[PBEsol+DMFT] hexagonal Sn₂Cr [P6₂22], -0.75% (0001) biaxial strain: largest persistent d-electron local moment in the paramagnet = 3.174 μ_B, largest unscreened (instantaneous) d-shell local moment = 3.517 μ_B
[PBEsol+DMFT] hexagonal AuNb₂C [P6₃/mmc], +3% (11-20) biaxial strain: largest persistent d-electron local moment in the paramagnet = 0.070 μ_B, largest unscreened (instantaneous) d-shell local moment = 1.698 μ_B, effective mass enhancement = 1.078
[PBEsol+DMFT] rhombohedral Al₂Co₃ [R-3m], ε_[0001] = -1.6%, uniaxial: largest persistent d-electron local moment in the paramagnet = 0.501 μ_B, largest unscreened (instantaneous) d-shell local moment = 1.464 μ_B, effective mass enhancement = 1.860
[PBEsol+DMFT] tetragonal SnZnMn₆N₂ [P4/mmm], ε_[100] = +1%, uniaxial: largest persistent d-electron local moment in the paramagnet = 3.153 μ_B, largest unscreened (instantaneous) d-shell local moment = 3.405 μ_B
[PBEsol+DMFT] orthorhombic FeLaO₃ [Imma], +0.8% (001) biaxial strain: largest persistent d-electron local moment in the paramagnet = 4.647 μ_B, largest unscreened (instantaneous) d-shell local moment = 4.678 μ_B
[PBEsol+DMFT] tetragonal GaNi₆Mn [P4/mmm], ε_[001] = -1.6%, uniaxial: largest persistent d-electron local moment in the paramagnet = 3.249 μ_B, largest unscreened (instantaneous) d-shell local moment = 3.482 μ_B
[PBEsol+DMFT] arsenopyrite-type RhSb₂, ε_[100] = -2.4%, uniaxial: largest persistent d-electron local moment in the paramagnet = 0.000 μ_B, largest unscreened (instantaneous) d-shell local moment = 1.143 μ_B, effective mass enhancement = 1.034
[PBEsol+DMFT] CrAl3 [I4/mmm], -1% uniaxial strain along [001] (remark: not the ground state): largest persistent d-electron local moment in the paramagnet = 2.033 μ_B, largest unscreened (instantaneous) d-shell local moment = 2.678 μ_B
[PBEsol+DMFT] cubic CuPt₆Cr [Fm-3m]: largest persistent d-electron local moment in the paramagnet = 3.453 μ_B, largest unscreened (instantaneous) d-shell local moment = 3.712 μ_B
[PBEsol+DMFT] orthorhombic Pt₄RhCo [Cmmm]: largest persistent d-electron local moment in the paramagnet = 1.611 μ_B, largest unscreened (instantaneous) d-shell local moment = 1.936 μ_B, effective mass enhancement = 2.310
[PBEsol+DMFT] rhombohedral Ag₃Co₄ [R-3m]: largest persistent d-electron local moment in the paramagnet = 1.172 μ_B, largest unscreened (instantaneous) d-shell local moment = 1.741 μ_B, effective mass enhancement = 3.242
[PBEsol+DMFT] trigonal FeMn₂Ca₃O₉ [P3m1]: largest persistent d-electron local moment in the paramagnet = 3.463 μ_B, largest unscreened (instantaneous) d-shell local moment = 3.653 μ_B
[PBEsol+DMFT] rhombohedral CrCuTe₂ [R-3m]: largest persistent d-electron local moment in the paramagnet = 3.418 μ_B, largest unscreened (instantaneous) d-shell local moment = 3.612 μ_B
[PBEsol+DMFT] tetragonal Co₄Fe₃Si [I4/mmm]: largest persistent d-electron local moment in the paramagnet = 2.480 μ_B, largest unscreened (instantaneous) d-shell local moment = 2.718 μ_B
[PBEsol+DMFT] orthorhombic CuCr₂N [Pmmn]: largest persistent d-electron local moment in the paramagnet = 0.652 μ_B, largest unscreened (instantaneous) d-shell local moment = 2.157 μ_B, effective mass enhancement = 1.587
[PBEsol+DMFT] tetragonal CuCoTi [I4mm]: largest persistent d-electron local moment in the paramagnet = 0.370 μ_B, largest unscreened (instantaneous) d-shell local moment = 1.619 μ_B, effective mass enhancement = 1.472
[PBEsol+DMFT] BaMnS2O8 [R-3]: largest persistent d-electron local moment in the paramagnet = 4.871 μ_B, largest unscreened (instantaneous) d-shell local moment = 4.884 μ_B
[PBEsol+DMFT] orthorhombic Ga₂Ti₅ZrO₂ [Amm2]: largest persistent d-electron local moment in the paramagnet = 0.184 μ_B, largest unscreened (instantaneous) d-shell local moment = 1.617 μ_B, effective mass enhancement = 1.215
[PBEsol+DMFT] hexagonal Bi₂CoZr₃Hf₃ [P-62m], +0.5% (0001) biaxial strain: largest persistent d-electron local moment in the paramagnet = 0.117 μ_B, largest unscreened (instantaneous) d-shell local moment = 1.446 μ_B, effective mass enhancement = 1.052
[PBEsol+DMFT] trigonal ordered VS₀.₈Se₁.₂ [P3m1], at the lattice parameters of Sn₅S₄Se₆: largest persistent d-electron local moment in the paramagnet = 1.449 μ_B, largest unscreened (instantaneous) d-shell local moment = 2.145 μ_B, effective mass enhancement = 2.433
[PBEsol+DMFT] rhombohedral NiCo₂Fe₅ [R3m]: largest persistent d-electron local moment in the paramagnet = 2.186 μ_B, largest unscreened (instantaneous) d-shell local moment = 2.555 μ_B
[PBEsol+DMFT] monoclinic Cr₂Cu₂Pb₂TeS₅ [Pm]: largest persistent d-electron local moment in the paramagnet = 3.217 μ_B, largest unscreened (instantaneous) d-shell local moment = 3.424 μ_B
[PBEsol+DMFT] triclinic CuPd₂CaSrGe₃ [P1]: largest persistent d-electron local moment in the paramagnet = 0.019 μ_B, largest unscreened (instantaneous) d-shell local moment = 0.699 μ_B, effective mass enhancement = 1.007
[PBEsol+DMFT] tetragonal GaNiCo₂ [P4/mmm]: largest persistent d-electron local moment in the paramagnet = 0.977 μ_B, largest unscreened (instantaneous) d-shell local moment = 1.633 μ_B, effective mass enhancement = 2.608
[PBEsol+DMFT] tetragonal Al₂NiIr₂MnHf₂ [P-4m2]: largest persistent d-electron local moment in the paramagnet = 0.633 μ_B, largest unscreened (instantaneous) d-shell local moment = 1.935 μ_B, effective mass enhancement = 1.399
[PBEsol+DMFT] Hf2Ir2Co2GaAl [P-4m2], -2.4% biaxial strain in the (001) plane, other dimensions held: largest persistent d-electron local moment in the paramagnet = 0.612 μ_B, largest unscreened (instantaneous) d-shell local moment = 1.479 μ_B, effective mass enhancement = 1.994
[PBEsol+DMFT] monoclinic VTiS₃Se [Pm]: largest persistent d-electron local moment in the paramagnet = 0.727 μ_B, largest unscreened (instantaneous) d-shell local moment = 1.888 μ_B, effective mass enhancement = 1.551
[PBEsol+DMFT] MgLaNi2Ga2 [P-3m1], +1.6% biaxial strain in the (0001) plane: largest persistent d-electron local moment in the paramagnet = 0.058 μ_B, largest unscreened (instantaneous) d-shell local moment = 0.972 μ_B, effective mass enhancement = 1.157
[PBEsol+DMFT] Zr2Cr2CN3 [Imm2]: largest persistent d-electron local moment in the paramagnet = 0.630 μ_B, largest unscreened (instantaneous) d-shell local moment = 1.964 μ_B, effective mass enhancement = 1.648
[PBEsol+DMFT] tetragonal GaV₂S₄ [I4₁/amd], ε_[110] = -1%, uniaxial: largest persistent d-electron local moment in the paramagnet = 2.346 μ_B, largest unscreened (instantaneous) d-shell local moment = 2.663 μ_B
[PBEsol+DMFT] trigonal CrRbTeO₆ [P312], at 10 GPa: largest persistent d-electron local moment in the paramagnet = 1.008 μ_B, largest unscreened (instantaneous) d-shell local moment = 1.831 μ_B, effective mass enhancement = 3.752
[PBEsol+DMFT] tetragonal Au₂RuO₅ [I4mm]: largest persistent d-electron local moment in the paramagnet = 0.000 μ_B, largest unscreened (instantaneous) d-shell local moment = 1.514 μ_B, effective mass enhancement = 1.008